Simulation summary

Ag$_3$Sn$_4$ (space group R$\bar{3}$m) by DFT-r2SCAN (remark: doubtful: the k-mesh, or the interpolation on it, may be too coarse) => density of states within about 0.2 eV of the Fermi energy 0.414 states/eV per atom
Pb2Si7C (space group R3m), on the lattice of Sn2Si7C by DFT-PBEsol => density of states within about 0.2 eV of the Fermi energy 0.137 states/eV per atom
Y$_3$PbC (space group Pm$\bar{3}$m), +0.8% equibiaxial strain in (110) by MS2 => density of states within about 0.2 eV of the Fermi energy 0.479 states/eV per atom
Zn$_2$InSb$_2$ (space group I4/mmm), +2.4% biaxial strain parallel to (110), zero out-of-plane strain by HSE12s => density of states within about 0.2 eV of the Fermi energy 0.282 states/eV per atom, E$_{strain}$ 6.436 meV/atom, average in-plane normal stress (+ tensile, − compressive) 1.528 GPa
CoPd$_2$CuSn$_4$ (space group P3m1), in the CoAu$_2$CuSn$_4$ lattice by DFT-PBEsol => density of states within about 0.2 eV of the Fermi energy 0.609 states/eV per atom
Mg$_3$YLu$_2$Ir$_2$Au (space group Amm2) by MS2 => density of states within about 0.2 eV of the Fermi energy 0.569 states/eV per atom
TiNb$_4$Mo (space group F$\bar{4}$3m), in the TiV$_4$Mo lattice by AM05 => density of states within about 0.2 eV of the Fermi energy 0.707 states/eV per atom
Hf2MnFe3 (space group R-3m) by DFT-PBEsol => density of states within about 0.2 eV of the Fermi energy 0.988 states/eV per atom, spin polarization around the Fermi energy 19.23 %, largest atomic spin magnetic moment 1.591 μB
Ca$_2$TiSnPN$_3$ (space group Pm), -2.4% equibiaxial strain in (001) by BLYP => density of states within about 0.2 eV of the Fermi energy 0.081 states/eV per atom
La$_2$Pd$_4$GaAl$_3$ (space group P$\bar{4}$m2), under uniaxial strain of -3.6% in the [001] direction, other dimensions fixed by r²SCAN+SOC => density of states within about 0.2 eV of the Fermi energy 0.549 states/eV per atom, stress along the uniaxial loading direction (positive for tension) -5.472 GPa
W$_4$Ru$_5$Ag (space group C2/m) by AM05 => density of states within about 0.2 eV of the Fermi energy 0.633 states/eV per atom
MgNb2C (space group R3m) by WC => density of states within about 0.2 eV of the Fermi energy 0.561 states/eV per atom, Fermi-surface average of v$_F$ 2.544 10⁵ m/s
MgCoZn$_2$O$_6$ (space group R3), pressure: 5 GPa by DFT (LDA) (remark: doubtful: the average over energy may be far from the value at the Fermi level itself, and can even change the other way) => density of states within about 0.2 eV of the Fermi energy 0.535 states/eV per atom, spin polarization around the Fermi energy -40.86 %
Np (space group P4/nmm) by WC => density of states within about 0.2 eV of the Fermi energy 2.124 states/eV per atom
HgCu$_5$ (space group P$\bar{6}$2m) by PBEsol+D3(BJ) => density of states within about 0.2 eV of the Fermi energy 0.288 states/eV per atom
Mg$_2$HfPb (space group P4/mmm), +6.75% [100]/[001] shear strain by HISS => density of states within about 0.2 eV of the Fermi energy 0.346 states/eV per atom, Fermi-surface average of v$_F$ 7.163 10⁵ m/s, E$_{strain}$ 15.37 meV/atom, shear stress 3.308 GPa
BaSrRu2O6 (space group Imm2) by MS-PBEl => density of states within about 0.2 eV of the Fermi energy 0.244 states/eV per atom, spin polarization around the Fermi energy -86.31 %, largest atomic spin magnetic moment 1.375 μB
SnSe$_2$ (space group P6$_3$/mmc) by rSCAN (remark: doubtful) => density of states within about 0.2 eV of the Fermi energy 0.301 states/eV per atom
Ti$_3$GeO (space group Pm$\bar{3}$m) by r²SCAN+rVV10 => density of states within about 0.2 eV of the Fermi energy 0.706 states/eV per atom, spin polarization around the Fermi energy -19.28 %, largest atomic spin magnetic moment 0.622 μB
ScWCr (space group Imma) by DFT-PBEsol => density of states within about 0.2 eV of the Fermi energy 1.247 states/eV per atom
LiNbPt2 (space group P4/mmm) by LAK => density of states within about 0.2 eV of the Fermi energy 0.600 states/eV per atom
CdSnS (space group P3m1), +2.4% equibiaxial strain in (0001) by DFT-r2SCAN => density of states within about 0.2 eV of the Fermi energy 0.304 states/eV per atom, Fermi-surface average of v$_F$ 6.634 10⁵ m/s, E$_{strain}$ 3.109 meV/atom, average in-plane normal stress (+ tensile, − compressive) 0.917 GPa
MgAg$_2$Zn$_6$ (space group C2/m) by DFT-HSE06 => density of states within about 0.2 eV of the Fermi energy 0.213 states/eV per atom
Fe$_4$PtPdNi$_2$ (space group Cmmm), pressure: 2.5 GPa by TASK => density of states within about 0.2 eV of the Fermi energy 0.569 states/eV per atom, spin polarization around the Fermi energy -60.21 %, largest atomic spin magnetic moment 3.161 μB
YFeB (space group P4/nmm), +1% equibiaxial strain in (001) by MS1 (remark: doubtful: it relaxed to a cell whose proportions differ from the given one's by over 8%) => density of states within about 0.2 eV of the Fermi energy 0.500 states/eV per atom, spin polarization around the Fermi energy -8.10 %, largest atomic spin magnetic moment 1.635 μB, E$_{strain}$ 2.450 meV/atom, average in-plane normal stress (+ tensile, − compressive) 2.560 GPa
CuAl$_2$O$_4$ (space group P$\bar{4}$2m) by DFT-PBEsol => density of states within about 0.2 eV of the Fermi energy 0.512 states/eV per atom, spin polarization around the Fermi energy -99.74 %, G$_{VRH}$ 26.97 GPa, E$_{VRH}$ 75.07 GPa, c$_{11}$ 141.9 GPa, c$_{12}$ 135.5 GPa
CoPtNiSi₆ (space group P3m1, No. 156) by SCAN => density of states within about 0.2 eV of the Fermi energy 0.164 states/eV per atom
Sc2NbSb (space group P4/mmm) by DFT (LDA) => density of states within about 0.2 eV of the Fermi energy 1.218 states/eV per atom, Fermi-surface average of v$_F$ 2.885 10⁵ m/s
PtTa$_2$Te$_6$ (space group P$\bar{1}$) by r²SCAN+D3(BJ) => density of states within about 0.2 eV of the Fermi energy 0.453 states/eV per atom
γ-TiAl (space group P4/mmm), +1% strain applied along the [001] axis by DFT-HSE06 => density of states within about 0.2 eV of the Fermi energy 0.551 states/eV per atom, Fermi-surface average of v$_F$ 5.428 10⁵ m/s, E$_{strain}$ 0.969 meV/atom, stress along the uniaxial loading direction (positive for tension) 1.859 GPa
HfZrTaS6, sheet, -1.2% biaxial strain in its plane by DFT-HSE06 => density of states within about 0.2 eV of the Fermi energy 0.210 states/eV per atom
V$_3$Co (space group P6$_3$/mmc) by DFT-PBEsol => density of states within about 0.2 eV of the Fermi energy 1.370 states/eV per atom